At the MS2 level, the (010) surface of Al5As2Sb3 in Cm (8.4 Å film) shows an E_vac − E_VBM of 5.31 eV.

According to HSE03, a (100) slab of MgS2Zn in Pmn21 (d_slab = 11.7 Å) has an E_vac − E_VBM of 6.81 eV.

According to DFT-PBEsol, a (110) slab of Cd2PoS in I-42d (d_slab = 4.4 Å) has an E_vac − E_VBM of 5.44 eV.

According to DFT-HSE06, a (100) slab of MgO2Zn in Pmmn (d_slab = 6.0 Å) has an E_vac − E_VBM of 5.88 eV.

According to DFT-r2SCAN, the (10-10) surface of ScAgTe2 in P-3m1 (10.8 Å film) has an E_vac − E_VBM of 5.30 eV.

At the r2SCAN+D3(BJ)-ATM level, a two-dimensional crystal of Ac2Br2Si in P-3m1 (2L) shows an E_vac − E_VBM of 4.74 eV.

According to DFT-HSE06, the (001) surface of TlAt in Fm-3m (10.5 Å film) has an E_vac − E_VBM of 5.54 eV.

At the DFT-HSE06 level, a (11-20) slab of Sb2SrTi in R-3m (d_slab = 4.1 Å) (remark: doubtful: this k-mesh is coarse for a metal) shows an E_vac − E_VBM of 4.43 eV.

At the WC level, a film with its surfaces parallel to the (010) planes of Se3Sn2Sr (film thickness ~11 Å, plane indexed on the ordered lattice, Te replacing the outermost Se atoms) shows an E_vac − E_VBM of 4.50 eV.

According to DFT-PBEsol, the (11-20) surface of ScCuSe2 in P3m1 (7.8 Å film) has an E_vac − E_VBM of 5.06 eV.

At the DFT-HSE06 level, a (010) slab of cadmium germanium nitride (CdGeN2) in Pna21 (d_slab = 3.4 Å) shows an E_vac − E_VBM of 6.17 eV.

At the WC level, a (100) slab of Ag2HgSe4Si in I-42m (d_slab = 14.6 Å) shows an E_vac − E_VBM of 5.54 eV.

At the optB88-vdW level, Bi_{La} in a sheet of FI2La (site fraction 1/9) shows an E_vac − E_VBM of 6.48 eV.

At the DFT (LDA) level, a (100) slab of Cd3Hg2S4Se in I-4m2 (d_slab = 8.3 Å) shows an E_vac − E_VBM of 5.70 eV.

According to DFT-HSE06, a (010) slab of Cs2PdTe2 in Immm (d_slab = 8.2 Å) has an E_vac − E_VBM of 4.20 eV.

According to DFT-PBEsol, a (11-20) slab of As2NiY2 in P63/mmc (d_slab = 8.1 Å) has an E_vac − E_VBM of 3.79 eV.